Simulation summary

Formula & System & Theory & Remark & Result \\
\hline
the reactant complex of the gas-phase abstraction RuF5 + H → RuF4 + HF & quintet & ωB97X-V & - & length of the Ru–F bond that is cleaved in the reaction 1.83 Å; MBO(Ru–F) for the bond broken during the reaction 0.88; H-F internuclear distance for the bond formed in going from reactants to products 2.53 Å; Mayer bond index of the H-F bond that the reaction creates 0.00 \\
gaseous RuOF2 & - & PBE0-D3(BJ) & a ground state's spin is unsure & Ru–F(ligand) bond length at the Ru centre 1.841 Å; Ru–O(ligand) bond length at the Ru centre 1.595 Å; partial charge on the central Ru from intrinsic atomic orbitals 1.41 e; Bader charge on the central Ru 1.77 e \\
the reactant complex of the gas-phase ligand exchange RuF5 + Al(CH3)3 → Ru(CH3)F4 + Al(CH3)2F & quartet & ωB97X-D3(BJ) & - & length of the Ru–F bond that is cleaved in the reaction 2.10 Å; MBO(Ru–F) for the bond broken during the reaction 0.28; length of the Al–C bond that is cleaved in the reaction 2.38 Å; MBO(Al–C) for the bond broken during the reaction 0.46; Ru-C internuclear distance for the bond formed in going from reactants to products 4.32 Å; Mayer bond index of the Ru-C bond that the reaction creates 0.00 \\
gaseous RuFCl3 & name: trichlorofluororuthenium & ωB97X-D3(BJ) & a ground state's spin is unsure & distance between the ruthenium and fluorine atoms 1.809 Å; distance from the ruthenium centre to a ligand chlorine atom 2.167 Å; Cl–Ru–Cl angle 104 deg; smallest angle subtended at ruthenium by its chlorine and fluorine neighbours 114 deg; largest ∠Cl–Ru–F 115 deg \\
gaseous RuFCl3⁻ & quartet, anion of: trichlorofluororuthenium & ωB97X-D3(BJ) & - & distance between the ruthenium and fluorine atoms 1.886 Å; shortest distance from the central ruthenium atom to a ligand chlorine atom 2.269 Å; max. central atom-ligand distance d(Ru-Cl) 2.288 Å; smallest chlorine–ruthenium–chlorine angle 91 deg; maximum Cl-Ru-Cl angle 178 deg; smallest angle subtended at ruthenium by its chlorine and fluorine neighbours 89 deg \\
the reactant complex of the gas-phase abstraction RuOF4 + H → RuOF3 + HF & doublet & ωB97X-D3(BJ) & - & length of the Ru–F bond that is cleaved in the reaction 1.83 Å; MBO(Ru–F) for the bond broken during the reaction 0.83; H-F internuclear distance for the bond formed in going from reactants to products 3.35 Å; Mayer bond index of the H-F bond that the reaction creates 0.00 \\
gaseous RuF2Cl⁻ & quintet, anion of: chlorodifluororuthenium & ωB97X-D3(BJ) & - & distance from the ruthenium centre to a ligand fluorine atom 1.998 Å; distance between the ruthenium and chlorine atoms 2.371 Å; angle subtended at Ru by Cl and F 120 deg; F–Ru–F angle 120 deg \\
gaseous RuF2Cl2 & name: dichlorodifluororuthenium & ωB97X-D3(BJ) & a ground state's spin is unsure & distance from the ruthenium centre to a ligand fluorine atom 1.836 Å; distance from the ruthenium centre to a ligand chlorine atom 2.172 Å; Cl–Ru–Cl angle 99 deg; angle subtended at Ru by Cl and F 98 deg; F–Ru–F angle 156 deg \\
gaseous RuF2Cl⁺ & quintet, cation of: chlorodifluororuthenium & ωB97X-D3(BJ) & a ground state's spin is unsure & distance from the ruthenium centre to a ligand fluorine atom 1.803 Å; distance between the ruthenium and chlorine atoms 2.107 Å; smallest angle subtended at ruthenium by its chlorine and fluorine neighbours 100 deg; largest ∠Cl–Ru–F 101 deg; F–Ru–F angle 159 deg \\
gaseous RuF(CO)⁺ & triplet, cation of: carbonylfluororuthenium & ωB97X-D3(BJ) & a ground state's spin is unsure & distance between the ruthenium and fluorine atoms 1.804 Å; distance between the ruthenium and carbon atoms 1.903 Å; angle subtended at Ru by C and F 95 deg \\
an intermediate of the gas-phase ligand exchange RuOF4 + AlCl3 → RuOClF3 + AlCl2F & singlet, with both the old and the new bonds & ωB97X-D3(BJ) & - & length of the Ru–F bond that is cleaved in the reaction 2.23 Å; MBO(Ru–F) for the bond broken during the reaction 0.30; length of the Al–Cl bond that is cleaved in the reaction 2.33 Å; MBO(Al–Cl) for the bond broken during the reaction 0.54; Ru-Cl internuclear distance for the bond formed in going from reactants to products 2.35 Å; Mayer bond index of the Ru-Cl bond that the reaction creates 0.77 \\
gaseous RuFCl⁺ & quartet, cation of: chlorofluororuthenium & ωB97X-D3(BJ) & - & distance between the ruthenium and fluorine atoms 1.773 Å; distance between the ruthenium and chlorine atoms 2.108 Å; angle subtended at Ru by Cl and F 116 deg \\